Simulation summary

r2SCAN meta-GGA gives Hf_{Al}-V_{O} in corundum (alumina) (most favourable atomic arrangement for each defect charge) (remark: the spin is unsure; not checked against measurements) a (0/1−) charge transition level above the VBM of 5.74 eV, a d(ET − EV)/dp, 0/-1 level of 14 meV/GPa and a pressure coefficient of the energy separation from the (0/-1) level up to the CBM of 36 meV/GPa.